## bare Ru(0001) slab, C atom (bonded to 2 H and 2 C; 3.4 Å above the adsorbate-free surface's top heavy atom) of intact adsorbed HexSH, θ = 0.99 nm⁻²
r²SCAN+rVV10 results
remark: at best metastable, as a reacted form is lower
C–H bond length: 1.10 angstrom
bonded C–C distance: 1.52 angstrom

## zinc-blende boron nitride, phosphorus substituting for nitrogen (PN), neutral charge state
r²SCAN results
distance of the phosphorus atom from its nominal lattice position: 0.00 angstrom

## gaseous APTES, name: (3-aminopropyl)triethoxysilane
r²SCAN-D4//ωB97X-D3(BJ) results
remark: this method's mean absolute error is over its lab check's limit
IE_v: 8.18 eV

## amorphous mixed oxide of indium, gallium and zinc in the atomic proportions 2:1:1, O atom (bonded to 3 In and 1 Zn; 3.36 Å from the defect) at an O vacancy (charge +2; the missing O was bonded to 3 In and 1 Zn; nearest metals In at 2.4 Å, Zn at 2.5 Å, In at 2.6 Å, In at 2.6 Å and In at 3.4 Å)
HSE06 on r²SCAN geometries results
remark: such values missed their lab check; a learned potential made the glass
¹⁷O quadrupole coupling constant (C_Q): -3.14 MHz

## O vacancy in amorphous SiO2 stack with TaN(001) electrodes and 4.0 extra O per nm², amorphous SiO2 region, 9.9 Å away from the last atomic plane of the electrode at interface 2, bonded to 2×Si, 8.0×10¹³ cm⁻²
HSE06 results
remark: one site in one model
q at EF of the electrode: 0.00 e
defect-to-electrode electron transfer (Bader charge analysis): 0.02
shortest distance across the vacancy, Si-Si: 2.44 angstrom

## aqueous cleavage of the Hf-O bond of Hf(OH)3-OSi(OH)3 (a cluster model of a silicate of Hf) by water, neat H₂O, hydrolytic route, 3 added explicit H₂O
ωB97M-V/SMD//B3LYP-D4 results
remark: this method missed its lab check; includes the metal's uptake of water; the metal may hold too few waters; forms with a further bridge, which can be much lower, were left out
electronic energy of the reactant complex relative to the isolated reactants: -122.8 kJ/mol
ΔE‡ for Hf–O cleavage relative to separated reactants: -65.7 kJ/mol
product complex (PC) electronic energy relative to infinitely separated reactants: -95.3 kJ/mol

## SiMe3(OH) adsorbed on bare Rh(111), non-dissociative adsorption, θ = 1.01 nm⁻²
rev-vdW-DF2 results
length of the shortest adsorbate-to-surface O-Rh bond: 2.23 angstrom

## silanol-terminated SiO2 (α-cristobalite, (101) face) with 4.9 single ≡Si–OH sites per nm², N atom (in C4H12N2Si; bonded to 2 C and Si; N-C 1.45 Å, N-Si 1.69 Å) of the adsorbed product of the step O-SiH(NMe2)2* + H → O-SiH(NMe2)(NMeCH2)* + H2 (earlier: SiH(NMe2)3 binds at O-H and loses NMe2 as HNMe2), θ = 0.61 nm⁻²
HSE06 ΔSCF on r²SCAN+rVV10 geometries results
remark: its lab check passed, but had no case like this; the product may have lower forms
binding energy Eb of the nitrogen 1s level with respect to the vacuum level of the surface without adsorbates (calibrated to one measured line): 404.15 eV

## Mo(110) (clean surface), trimethylaluminium adsorbed, cell footprint 1.12 nm², gas pressure set to 10 Pa
transition-state theory on rev-vdW-DF2//r²SCAN+rVV10 results
remark: this method missed its lab check on desorption; a lower, reacted state exists
lg θeq for molecular adsorption at 250 °C, with no reactions considered: 0.0

## the reaction SiCl2F* → SiCl2* + F* on Si-terminated IrSi(011) (axes b < a < c)
harmonic transition-state theory on r²SCAN+rVV10//rev-vdW-DF2 results
remark: the same calculation in rev-vdW-DF2 missed its lab check on barriers
log10 of the rate constant of the forward reaction in s⁻¹ at 200 °C: 9.0
log10 of the rate constant of the forward reaction in s⁻¹ at 300 °C: 9.6
log10 of the rate constant of the forward reaction in s⁻¹ at 400 °C: 10.0
common logarithm of the rate constant of the back reaction in s⁻¹ per site, at 300 °C and unit coverages: 4.5

## W(110) (clean surface), reaction [C2H5S]* + Hf(NMe2)4 → NMe2* + [C2H5S]Hf(NMe2)3 (Hf(NMe2)4 = tetrakis(dimethylamido)hafnium) at a full inhibitor layer of diethyl sulfide (bound by Et2S → C2H5S* + C2H5*; 2.7 per nm²), less one molecule per cell,, surface cell area 1.48 nm²
optB88-vdW//r²SCAN+rVV10 results
remark: not checked against measurements; from a constrained structure, not a true saddle; the products lie above the transition state
transition-state energy referenced to the reactants at infinite separation: 0.30 eV

## aqueous equilibrium [Ge(OH)5]⁻ + C6H6O2 ⇌ [Ge(C6H4O2)(OH)3]⁻ + 2 H2O, ligand, in any protonation state: catecholate
PBE0-D3(BJ)/SMD//B3LYP-D4 with no outer waters results
remark: not checked against measurements, and ωB97M-V/SMD's mean absolute error on binding constants is 8.1 log units
log K value for the reaction at 25 °C: 9.0

## amorphous mixed oxide of indium, gallium and zinc in the atomic proportions 1:2:1, O atom (neighbours Ga at 1.94 Å (which has 5 O), Zn at 2.02 Å (4 O), Ga at 2.03 Å (4 O), In at 2.31 Å (4 O); 1.83 Å from the defect) at an O vacancy holding one H (charge 0; as H on metal; the missing O was bonded to 1 In and 2 Ga; nearest metals In at 1.5 Å, Ga at 1.8 Å, Zn at 2.3 Å, Ga at 2.8 Å and Zn at 3.7 Å)
r²SCAN results
remark: a learned potential made the glass; this form is never the stable one in HSE06
Ns↑ − Ns↓ in the atom's PAW sphere: 0.005 electrons
np↑ − np↓ within the atomic PAW sphere: 0.071 electrons

## *Al(CH3)2Cl2 → *Al(CH3)2Cl + *Cl on the Al/Ir-terminated IrAl(110) facet
rev-vdW-DF2 results
remark: this method puts whole depositions too far uphill
reaction energy with each species adsorbed separately: -0.57 eV

## amorphous SiO2 between Ru(0001) electrodes with 1.1 more O per nm², O atom (bonded to 1 Si at 1.64 Å and 2 Ru at 2.17 to 2.24 Å; 1.7 Å into the amorphous SiO2 from the electrode's outer plane) in a stack
LAK ΔSCF on r²SCAN geometries results
remark: atoms' shifts narrowly missed their lab check; one small model of the interface; the shift's zero is unsure by a few tenths of an eV
O 1s binding energy shift relative to the average in amorphous SiO2 at 3 to 5.5 Å from the metal: -1.92 eV

## 3C-silicon carbide (F-43m), copper substituting for carbon (CuC), q = +3, Cu relaxed off-site to a vacancy–interstitial-like geometry, no electron–phonon scattering, defect density 1e20 cm⁻³
PBEsol (partly with r²SCAN force constants) + T-matrix and Boltzmann transport results
remark: the same calculation in r2SCAN missed its lab check on dopants that give free carriers; the defect's scattering is probably a little low; may not be converged in the phonon mesh; from a small supercell, whose images affect the defect strongly
drop in κ_lat at T = 300 K: 67 %
extra thermal resistivity at T = 300 K: 4.2 m K/kW

## gaseous FeI(CO)3⁺, quintet, cation of: tricarbonyliodoiron
ωB97X-D3(BJ) results
remark: a ground state's spin is unsure
Hirshfeld charge q(Fe): 0.32 e
Hirshfeld charge q(I): -0.01 e
lowest CO ligand charge (Hirshfeld): 0.21 e
maximum Hirshfeld partial charge among the CO ligands: 0.24 e
Hirshfeld spin density on Fe: 3.46
Hirshfeld spin density on I: 0.37

## wurtzite AlN with Sc on 50% of the cation sites, stress-free, one quasi-random Al24Sc24N48 cell
r²SCAN+rVV10 results
remark: this method missed its lab check
high-frequency dielectric constant perpendicular to the c axis: 5.36
high-frequency dielectric constant parallel to the c axis: 5.72

## Ge(100) (2×1) surface with two H per dimer, one on each dimer atom, reaction Ge-H* + MoO2Cl2 → Ge-Cl* + MoHO2Cl (ligand's swap with surface hydrogen), 1.28 nm² supercell
HSE06-D3(BJ)//r²SCAN+rVV10 with a ωB97M-V cluster correction results
remark: not checked against measurements
adsorption energy prior to reaction, negative for binding: -0.63 eV
energy of the separated products relative to the separated reactants: 0.47 eV
reaction energy to the adsorbed product state, referenced to the separated reactants, before desorption: -0.15 eV
desorption energy of the gaseous product: 0.62 eV

## reaction MoClBr3(g) + e⁻ → MoBr3(g) + Cl⁻(g)
PBE0-D3(BJ)//ωB97X-D3(BJ) results
remark: not checked against measurements
thermodynamic energy threshold E_thr at 0 K: -0.05 eV

## gaseous Mo(EtCp)(CO), name: carbonyl(ethylcyclopentadienyl)molybdenum
ωB97X-D3(BJ) results
Hirshfeld charge q(Mo): 0.40 e
Hirshfeld charge of the ethylcyclopentadienyl group: -0.12 e
q_Hirshfeld(CO): -0.27 e
Hirshfeld spin density on Mo: 0.91
Hirshfeld spin population on the ethylcyclopentadienyl ligand: 0.12
Hirshfeld fragment spin population ρ_spin of the carbonyl ligand: -0.03

## the reaction PH3* → PH2* + H* on Al/Rh-terminated RhAl(110)
r²SCAN+rVV10//rev-vdW-DF2 results
remark: the same calculation in rev-vdW-DF2 missed its lab check; the saddle is mainly another motion than the bond's breaking
activation energy from the adsorbed reactant: 0.12 eV
transition-state level on the energy profile, with the gas-phase reactant as zero: -1.70 eV

## bare RuAl(110), surface Al atom (bonded to 6 Ru and 3 Al, and to Cl of the adsorbate; level with the adsorbate-free surface's top heavy atom; one of 2 alike) beside reacted GeCl4 (split into ClGe (on Ru) and 3 × Cl (on Al and Ru)), coverage 1.00 per nm²
PBEsol ΔSCF on r²SCAN+rVV10 geometries results
remark: its lab check passed, but had no case like this; its calibration, in a metal, may not carry over; other products may be lower
aluminum 2p3/2 electron binding energy below the Fermi level after calibration against a single experimental peak: 72.36 eV

## bare TiN(100), reaction MoOCl4 → MoOCl3* + Cl* at a full inhibitor layer of aniline (bound by aniline → C6H6N* + ½ H2; 4.5 per nm²), less one molecule per cell,, 1.78 nm² cell, gas at 10 Pa
transition-state theory on optB88-vdW//r²SCAN+rVV10 results
remark: not checked against measurements; with estimated vibrations
activation energy of the reaction from the adsorbed state, from the local Arrhenius slope at 400 °C: 0.72 eV
log10 of the first-order rate constant for reaction of the adsorbed species, in s⁻¹, at 400 °C: 7.8
log kb (base 10, backward reaction, s⁻¹) at 400 °C: 11.5
log10(forward TOF / s⁻¹) at 400 °C, without the back reaction: 4.1

## hydroxylated monoclinic ZrO2(-111) facet bearing 4.5 bridging OH groups per square nanometer, reaction O-H* + Ru(EtCp)2 → O-Ru(EtCp)* + EtCpH (Ru(EtCp)2 = bis(ethylcyclopentadienyl)ruthenium) at a full inhibitor layer of butanal (bound by butanal + H* → C4H9O*; 3.0 per nm²), less one molecule per cell,, surface cell area 1.33 nm²
ωB97M-V//r²SCAN+rVV10 results
remark: not checked against measurements; the separated products may be too high
reaction energy between isolated reactants and isolated products: 1.71 eV

## reaction PbOF(g) + e⁻ → PbO(g) + F⁻(g)
B2GP-PLYP-D3(BJ)//ωB97X-D3(BJ) results
remark: not checked against measurements
thermodynamic energy threshold E_thr at 0 K: -0.85 eV

## the gas-phase silylation Pt(CH2CHCH2)2 + SiH4 → Pt(CH2CHCH2)(SiH3) + CH3CHCH2
ωB97M-V//ωB97X-D3(BJ) results
remark: not checked against measurements; the saddle lies below the separated products; part of the path wasn't followed, so the barrier may be higher
activation enthalpy at 298 K relative to the separated reactants on the singlet surface: 40.6 kJ/mol

## anatase titanium dioxide (I4_1/amd), manganese substituting for titanium (MnTi), most stable configuration of each charge state
HSE06 results
remark: the supercell may bias an open shell's anisotropy; not checked against measurements
slope of defect formation energy vs. (001) biaxial tensile strain, charge state -1, Fermi level at VBM: -137 meV/%
first derivative of the defect formation energy with respect to tensile strain, [100] uniaxial stress, q = -1, Fermi level pinned at the top of the valence band: -54 meV/%

## the aqueous cleavage of the Si-H bond of Si(GeH3)3-H (a cluster model of SiGe) by water, 3 further explicit waters, in pure water, associative path
LC-ωPBE-D3(BJ)/SMD//B3LYP-D4 results
remark: this method missed its lab check; in ωB97M-V/SMD it lies below a neighboring minimum, so is no barrier from that side
G_rel of the 1st TS (Si–O formation with 2-fold H transfer, 25 °C, separated reactants as reference): 121.7 kJ/mol

## the gas-phase dissociation toluene → CH2Ph + H
r²SCAN-D4//ωB97X-D3(BJ) results
remark: not checked against measurements
bond dissociation energy (BDE) at 0 K: 3.58 eV

## Mg+Hf co-substituted rocksalt AlN (cation-site fractions: 12.5% Mg, 12.5% Hf), unstressed, disorder represented by a single Al36Mg6Hf6N48 quasirandom cell
PBEsol results
remark: not checked against measurements
lattice parameter a: 4.164 angstrom

## O-site F in amorphous Ga-Zn mixed oxide ([Ga]:[Zn] = 1:2), at an O position whose bonds to Zn were 1.90, 1.92, 1.95 and 2.04 Å long before the defect was created
HSE06 results
remark: a learned potential made the glass; not checked against measurements; one site in one model; the ion has left its site, so it's more like an interstitial near a neutral vacancy
(1-/1+) level's depth below the conduction band minimum: -0.32 eV